Calculations on Pt₂ZrGa (space group Fm3̄m) with DFT (r2SCAN) yield an interband part of Im ε(ω) at a photon energy of 0.5 eV of 86, an interband part of Im ε(ω) at a photon energy of 0.75 eV of 58, an interband part of Im ε(ω) at a photon energy of 1 eV of 28, an interband part of Im ε(ω) at a photon energy of 1.25 eV of 16, an interband part of Im ε(ω) at a photon energy of 1.5 eV of 9.0 and an interband part of Im ε(ω) at a photon energy of 2 eV of 8.9.
With DFT (r2SCAN), we obtain for NbVFe₄ (space group F4̄3m) a Fermi-level density of states of 0.97 per eV per atom.
With DFT (r2SCAN), we obtain for Pd₂CuZn (space group P4/mmm) a real part of the dielectric function at 633 nm of -8.3 and an imaginary part of the dielectric constant at a wavelength of 633 nm of 18.
Calculations on La₆Ru₂Zn (space group C2/m) with DFT (r2SCAN) yield a lanthanum 5d occupation number per atom of 2.4, a barycentre of the filled part of the La 5d band referenced to the Fermi energy of -1.56 eV, a lanthanum 4f occupation number per atom of 0.2, a barycentre of the filled part of the La 4f band referenced to the Fermi energy of -1.44 eV, a ruthenium 4d occupation number per atom of 7.3 and a barycentre of the filled part of the Ru 4d band referenced to the Fermi energy of -2.16 eV.
Calculations on HfNi2Pd (space group P4/mmm) with DFT (r2SCAN) yield an unscreened free-electron (Drude) plasma energy of 2.56 eV, a lowest principal unscreened plasma frequency of 2.24 eV, an energy of the lowest-lying plasmon of 15.36 eV, a solar absorptivity of the opaque material of 42 %, a luminous transmittance of a 10 nm thick film of 9 % and a width of the hyperbolic region of 0.00 eV.
Calculations on Zn3BeO4 (space group I-42m) with r2SCAN shifted to the HSE06 gap yield an optical absorption edge at 1 μm⁻¹ (direct transitions only) of 3.41 eV, a calculated absorption threshold measured from the band-gap energy of 0.02 eV, an optical absorption edge at 10 μm⁻¹ (direct transitions only) of 4.16 eV, an α_dir(589 nm) of 0.00 per μm and a theoretical maximum power conversion efficiency of a 0.5 μm thick solar cell from direct absorption of 1.6 %.
With DFT (r2SCAN), we obtain for Hf₂TiNi₃PdAs₄ (space group Pm) a plasma energy ħω_p of 0.88 eV, an RMS Fermi velocity of 2.19 ×10⁵ m/s, a ρλ of 153 ×10⁻¹⁶ Ω m², a plasma frequency along the direction where it is lowest of 0.66 eV, a maximum plasma frequency of 1.08 eV and a product of resistivity and electron mean free path along the most favourable axis of 104 ×10⁻¹⁶ Ω m².
With r2SCAN+rVV10 shifted to the HSE06 gap, we obtain for Sr₆PdP₂N (space group P2₁/c) a RI at 589 nm (almost normal to the bc plane) of 3.21, a b-axis refractive index at 589 nm of 3.27 and a refractive index at 589 nm at 3° to the c axis of 3.68.
With hybrid DFT (HSE06), we obtain for K₂Bi₂O₅ (space group P1) a calculated energy gap of 3.25 eV.
With r2SCAN+rVV10, we obtain for Ba₄PHS₂ (space group Imma) a me* of 0.57 m_0.
Calculations on Cr₂MnC₂ (space group Cmcm) with DFT (r2SCAN) yield a Bader partial charge averaged over Cr sites of 1.02 e, a Bader partial charge averaged over Mn sites of 0.93 e and a Bader partial charge averaged over C sites of -1.49 e.
Calculations on Na₃MoF₇ (space group Cm) with hybrid DFT (HSE06) yield a magnitude of the largest Mo magnetic moment within atomic spheres of 1.15 Bohr magnetons.
Calculations on BaAuGa2Ge (space group P4mm) with DFT (r2SCAN) yield a Bader partial charge averaged over Ba sites of 1.27 e, a Bader partial charge averaged over Au sites of -1.03 e, a Bader partial charge averaged over Ga sites of -0.03 e and a Bader partial charge averaged over Ge sites of -0.18 e.
Calculations on Ba₁₂Ga₇O (space group R3̄) with DFT (r2SCAN) yield a ΔHf of -0.55 eV atom⁻¹.
Calculations on indium titanate (space group Cmcm) with DFT (r2SCAN) yield an electron DOS effective mass of 1.4 m_0, an electron effective density of states (Nc) at 300 K of 4.1e+19 cm^-3, an E_CB2 − E_CB1 of 0.00 eV, a mh* of 1.8 m_0, a hole density-of-states effective mass of 4.4 m_0 and a VB effective density of states at 300 K of 2.3e+20 cm^-3.
Calculations on Zr₆AsS₂ (space group Pnnm) with DFT (r2SCAN) yield a first-neighbor distance r(Zr–S) of 2.62 Å and a first-neighbor distance r(Zr–As) of 2.71 Å.
With r2SCAN+rVV10, we obtain for Cs4HfTe4 (space group I-42m) a mn* parallel to the (001) plane of 1.0 m_0 and a conduction-band effective mass along c of 1.1 m_0.
With r2SCAN+rVV10, we obtain for Ca₃Sb₄ (space group Cmcm) a 3d-projected local density of states at the Fermi level per eV per calcium atom of 0.22, a 5s-projected local density of states at the Fermi level per eV per antimony atom of 0.034 and a 5p-projected local density of states at the Fermi level per eV per antimony atom of 0.44.
Calculations on CsLi₂(SH)₃ (space group P2₁/m) with r2SCAN shifted to the HSE06 gap yield an optical absorption edge at 1 μm⁻¹ (direct transitions only) of 4.96 eV, a calculated absorption threshold measured from the band-gap energy of 0.14 eV, an optical absorption edge at 10 μm⁻¹ (direct transitions only) of 5.56 eV, an α_dir(589 nm) of 0.00 per μm and a theoretical maximum power conversion efficiency of a 0.5 μm thick solar cell from direct absorption of 0.0 %.
With DFT (r2SCAN), we obtain for Sc₃Ta₂WC₆ (space group C2/m) a ΔHf of -0.72 eV atom⁻¹.
With DFT (r2SCAN), we obtain for Mg4NbRh5 (space group P4/mmm) a volume per atom of 15.1 Å^3/atom.
With r2SCAN+rVV10, we obtain for NaCdBi (space group P6₃mc) an interband part of Im ε(ω) at a photon energy of 0.5 eV of 4.7, an interband part of Im ε(ω) at a photon energy of 0.75 eV of 4.7, an interband part of Im ε(ω) at a photon energy of 1 eV of 5.4, an interband part of Im ε(ω) at a photon energy of 1.25 eV of 10, an interband part of Im ε(ω) at a photon energy of 1.5 eV of 11 and an interband part of Im ε(ω) at a photon energy of 2 eV of 20.
With DFT (r2SCAN), we obtain for URhGa (space group P6̄2m) a plasma energy ħω_p of 1.37 eV, an RMS Fermi velocity of 1.30 ×10⁵ m/s, a ρλ of 38.4 ×10⁻¹⁶ Ω m², a plasma frequency along the direction where it is lowest of 1.34 eV, a maximum plasma frequency of 1.42 eV and a product of resistivity and electron mean free path along the most favourable axis of 35.7 ×10⁻¹⁶ Ω m².
Calculations on Zr₂Te₂Se (space group P3̄m1) with r2SCAN+rVV10 yield a selenium 4p occupation number per atom of 4.4 and a barycentre of the filled part of the Se 4p band referenced to the Fermi energy of -5.86 eV.
With DFT (r2SCAN), we obtain for Ba2Ag (space group Pnma) a volume per atom of 45.5 Å^3/atom.
Calculations on CaY₂Se₄ (space group Cmcm) with r2SCAN+rVV10 yield a Vzz(Ca) of 2.73 ×10²¹ V/m², a quadrupole asymmetry parameter for calcium of 0.42, an abs(CQ) for Ca of 2.69 MHz, a highest nuclear quadrupole resonance frequency of calcium of 0.566 MHz, a Vzz(Y) of -2.86 ×10²¹ V/m² and a quadrupole asymmetry parameter for yttrium of 0.23.
With DFT (r2SCAN), we obtain for Mn₄Co₅Zn (space group P4/mmm) a calculated energy gap of 0.00 eV.
Calculations on CsMnP₂S₇ (space group C2) with r2SCAN+rVV10 yield a μ0M of 0.17 T and a degree of spin polarisation at the Fermi energy of 100 %.
Calculations on Ba₁₁Sr₃ (space group Immm) with DFT (r2SCAN) yield a normalized volume derivative of the magnetic moment, (V/M)(dM/dV) of -0.09 and a bulk modulus −V(∂P/∂V) of 8.5 GPa.
Calculations on Rh₅InGa₄ (space group P4/mmm) with DFT (r2SCAN) yield a mean imaginary part of the interband dielectric function from 800 to 2500 nm of 24.
With r2SCAN+rVV10, we obtain for Ca2YScTe4 (space group P2/m) a first-neighbor distance r(Sc–Te) of 3.00 Å, a first-neighbor distance r(Y–Te) of 3.06 Å and a first-neighbor distance r(Ca–Te) of 3.09 Å.
Calculations on K₂LaBiS₄ (space group P2/m) with hybrid DFT (HSE06) yield a calculated smallest direct gap of 2.92 eV, a calculated Eg^SOC of 2.29 eV and a calculated smallest direct gap including spin–orbit coupling (SOC) of 2.40 eV.